DFT results

Sc4Ga3N7 [C2/m] / DFT (PBEsol) / ΔE_f -1.23 eV atom⁻¹